DFT-LDA gives half-Heusler MgPtSb a DOS within ~0.4 eV of EF of 0.418 states/eV per atom. r2SCAN+D3(BJ)-ATM+SOC predicts that W₃SnS₆Se₂ (P3m1) has a DOS within ~0.4 eV of EF of 0.059 states/eV per atom. rVV10 predicts that As₄Se₇ (P1̄) has a DOS within ~0.4 eV of EF of 0.289 states/eV per atom, a modulus of rigidity (Hill average) of 9.62 GPa, an E_VRH of 25.28 GPa and a VRH Poisson's ratio of 0.314. DFT (PBEsol) predicts that ZnCd2Ge3As6 (C2) has a DOS within ~0.4 eV of EF of 0.179 states/eV per atom, a modulus of rigidity (Hill average) of 26.11 GPa, an E_VRH of 68.67 GPa, a largest normal-mode wavenumber at the simulation cell's Brillouin-zone center of 266.5 1/cm, a ΔH_mix relative to ZnGeAs₂ (P4̄m2) and CdGeAs₂ (P4̄m2) of 5.902 meV per atom and a VRH Poisson's ratio of 0.315. r2SCAN meta-GGA predicts that Nb₅Ge (P2/m) has a DOS within ~0.4 eV of EF of 0.793 states/eV per atom. rev-vdW-DF2 gives BaSr₃Al₈ (P3m1) (fixed BaCa₃Al₈ cell) a DOS within ~0.4 eV of EF of 0.475 states/eV per atom. DFT (PBEsol) gives Nb₂Ru (P4/mmm) a DOS within ~0.4 eV of EF of 0.955 states/eV per atom and a largest normal-mode wavenumber at the simulation cell's Brillouin-zone center of 270.0 1/cm. r2SCAN meta-GGA gives LaCuGa (Imm2) (fixed LaPdGa cell) a DOS within ~0.4 eV of EF of 0.539 states/eV per atom, a direction-averaged Drude plasma frequency of 2.515 eV and a ρ × λ (directional average) of 30.91 10⁻¹⁶ Ω m². optPBE-vdW predicts that La₃LuNa₄O₄ (I4mm) has a DOS within ~0.4 eV of EF of 0.440 states/eV per atom. vdW-DF2 gives 1T-NbS₂ (P3̄m1) a DOS within ~0.4 eV of EF of 0.632 states/eV per atom. r2SCAN meta-GGA predicts that Ru₄Al₃Ge (Im3̄m) has a DOS within ~0.4 eV of EF of 0.608 states/eV per atom, a modulus of rigidity (Hill average) of 120.1 GPa, an E_VRH of 307.3 GPa, a largest normal-mode wavenumber at the simulation cell's Brillouin-zone center of 356.5 1/cm, a ΔH_mix relative to RuAl (Pm3̄m) and RuGe (Pm3̄m) of -47.47 meV per atom and a VRH Poisson's ratio of 0.279. HSE12s gives TaW₂C₂ (C2/m) a DOS within ~0.4 eV of EF of 0.316 states/eV per atom. DFT (PBEsol) gives RbSi₂N₂I₃ (Pmmn) (fixed RbC₂N₂I₃ cell) a DOS within ~0.4 eV of EF of 0.506 states/eV per atom. SG4 gives Nb4Pt (C2/m) a DOS within ~0.4 eV of EF of 0.841 states/eV per atom. HSE06+D3(BJ) gives Ta₃Nb₃S₄ (Amm2) (remark: doubtful: it relaxed to a cell whose proportions differ from the given one's by over 8%) a DOS within ~0.4 eV of EF of 0.410 states/eV per atom, a modulus of rigidity (Hill average) of 105.2 GPa, an E_VRH of 259.6 GPa, a largest normal-mode wavenumber at the simulation cell's Brillouin-zone center of 388.7 1/cm and a VRH Poisson's ratio of 0.234. DFT (PBEsol) predicts that ScS (P6₃/mmc) has a DOS within ~0.4 eV of EF of 0.616 states/eV per atom. DFT (PBEsol) predicts that Zr₆AlGa₂N₃ (C2/m) has a DOS within ~0.4 eV of EF of 0.369 states/eV per atom. r2SCAN+D3(BJ)+SOC predicts that Ti2Si (I4/mcm) has a DOS within ~0.4 eV of EF of 0.544 states/eV per atom. BLYP predicts that karelianite (V₂O₃) has a DOS within ~0.4 eV of EF of 0.765 states/eV per atom, a spin polarization near the Fermi level of 72.91 % and a largest single-site spin moment (m_max) of 1.878 μB. As measured, it has an ordered moment of 1.2 μB (for V). SG4 predicts that HfTiS₂Se₂ (P3̄m1) has a DOS within ~0.4 eV of EF of 0.356 states/eV per atom. LAK gives Al₈N₅P₃ (P3m1) (fixed Ga₈N₅P₃ cell) a DOS within ~0.4 eV of EF of 0.021 states/eV per atom. DFT (PBEsol) predicts that spinel CuGa₂O₄ (Fd3̄m) has a DOS within ~0.4 eV of EF of 0.488 states/eV per atom, a spin polarization near the Fermi level of -69.63 %, a largest normal-mode wavenumber at the simulation cell's Brillouin-zone center of 651.3 1/cm and a largest single-site spin moment (m_max) of 0.617 μB. WC gives ScAu₄ (I4/m) a DOS within ~0.4 eV of EF of 0.263 states/eV per atom. DFT-LDA gives B2 ScRu a DOS within ~0.4 eV of EF of 0.874 states/eV per atom, a modulus of rigidity (Hill average) of 60.67 GPa, an E_VRH of 162.6 GPa, a second-order elastic constant C11 of 279.7 GPa, a second-order elastic constant C12 of 114.0 GPa and a second-order elastic constant C44 of 49.15 GPa. As measured, ScRu (Pm-3m) has a Young's modulus of 155 GPa (B2).